Simulation summary

Q: What does RPA@PBEsol//r²SCAN+rVV10 give for H2O adsorbed on hydroxylated hexagonal La2O3(0001), with 10.0 OH per nm² (coverage 0.83 per nm², intact) (remark: not checked against measurements; one of several forms of this termination; the surface is metastable, as it has a lower form)?
A: The adsorption energy (negative if bound) is -0.74 eV.

Task: estimate the PBE0-D3(BJ)//ωB97X-D3(BJ) result for the gas-phase reaction WF6 + SiH3NHSiH3 → W(N(SiH3)2)F5 + HF (second reactant: a molecular model of an imide bridge; surface modeled: silicon nitride) (remark: not checked against measurements).
Answer: molar reaction enthalpy ΔrH at T = 298 K 39.8 kJ/mol

Task: estimate the r²SCAN+rVV10 result for the band of the rock of CH3 bonded to Si (the highest in wavenumber of 3 such; 3 modes per cell) at the reacting site after the step Si-H* + SiMe3(NMe2) → Si-SiMe3* + HNMe2 on (0001) face of 4H-SiC with each surface silicon capped by a single hydrogen atom (1.0 nm² cell) (remark: not checked against measurements; the product may have lower forms).
Answer: IR intensity per cell from the dynamic dipole normal to the surface 50 km/mol

Task: estimate the optB88-vdW//rev-vdW-DF2 result for the reaction AlH(N(CH3)2)* → AlH* + N(CH3)2* on Al/Sc-terminated Al3Sc(111) (remark: the same calculation in rev-vdW-DF2 missed its lab check).
Answer: energy barrier for the surface reaction from the adsorbed initial state 1.29 eV

Q: What does PW6B95-D3(BJ)//ωB97X-D3(BJ) give for the reactant complex of the gas-phase ligand exchange Pt(acac)2 + Al(CH3)3 → Pt(acac)(CH3) + Al(acac)(CH3)2 (singlet; acac: acetylacetonate) (remark: not checked against measurements; a run didn't converge)?
A: The enthalpy relative to the separated reactants at 298 K is -62.6 kJ/mol.

Q: What does RPBE ΔSCF on r²SCAN+rVV10 geometries give for a surface Ir atom (bonded to H and 9 Ir, and to Si of the adsorbate; 0.2 Å above the adsorbate-free surface's top heavy atom) beside reacted SiHCl3 (split into Cl2Si (on Ir), H (on Ir) and Cl (on Ir)) on bare Ir(111) (coverage 0.98 per nm²) (remark: its lab check passed, but had no case like this; other products may be lower)?
A: The Ir 4f7/2 core-level binding energy (CLBE, Fermi-level reference, aligned to one measured peak) is 60.77 eV and the XPS chemical shift of Ir 4f7/2 from the substrate component is -0.04 eV.

Q: What does HSE06 on r²SCAN geometries give for an O atom (bonded to 1 In and 3 Zn; 3.04 Å from the defect) at an O vacancy holding one H (charge -1; as H on metal; the missing O was bonded to 4 Zn; nearest metals Zn at 1.1 Å, Zn at 1.6 Å, Zn at 2.2 Å, Zn at 3.2 Å and Zn at 3.3 Å) in amorphous In-Ga-Zn oxide (In:Ga:Zn = 1:1:4) (remark: such values missed their lab check; a learned potential made the glass; metals trap two of the electrons, and in HSE06 such forms are almost never as stable as charge +1; includes a lasting rearrangement of the glass)?
A: The ¹⁷O C_Q is 2.66 MHz.

Q: What does DFT-r2SCAN give for GaN:Ge (P6₃mc) with [Ge] = 6.1×10²⁰ cm⁻³ (1.39% of Ga sites) (periodic array of neutral dopants, at the undoped r2SCAN lattice, no spin-orbit coupling) (remark: not checked against measurements)?
A: The free-electron-to-donor ratio n/ND is 1.

Q: What does DFT-r2SCAN give for an O atom (bonded to 4 In; 3.86 Å from the defect) at an O vacancy holding one H (charge +1; as H on metal; the missing O was bonded to 3 In and 1 Zn; nearest metals In at 2.1 Å, In at 2.2 Å, Zn at 2.4 Å, In at 2.8 Å and In at 3.4 Å) in a-In–Ga–Zn–O with cation ratio In:Ga:Zn = 10:1:1 (remark: not checked against measurements; a learned potential made the glass; without the cell's charged background, about 0.2 eV higher per unit of positive charge; with the core hole its sign may differ)?
A: The initial-state chemical shift of the O 1s binding energy from its mean in the defect-free film is 0.21 eV and the initial-state O 1s core-level shift (CLS) from the same atom's binding energy in the pristine structure is 0.17 eV.

Task: estimate the DFT-PBEsol result for wurtzite AlN with Sc on 16.7% of the cation sites ((0001) film at -2% biaxial strain, one quasi-random Al40Sc8N48 cell) (remark: not checked against measurements).
Answer: cell length a 3.123 angstrom and c lattice parameter 5.086 angstrom

Task: estimate the DFT-r2SCAN result for Zn_i in diamond cubic silicon [Fd-3m] (charge +1, 1 unpaired electron).
Answer: Zn self-force constant (same in all directions) 5.3 eV/Å²

Task: estimate the r²SCAN+rVV10 result for the W(110)/w-AlN(0001)/W(110) capacitor in short circuit (8 cation planes thick, bcc W strained to fit the film, abrupt single-domain model, polarized from bottom to top, with one N moved from the film's outermost layer into the electrode at the bottom interface, one per 42 Å², neutral cell, planes counted from the interface that the polarization points away from) (remark: not checked against measurements).
Answer: DOS at the Fermi level in cation layer 7 0.0043 per eV per cation and DOS at the Fermi level in cation layer 8 0.021 per eV per cation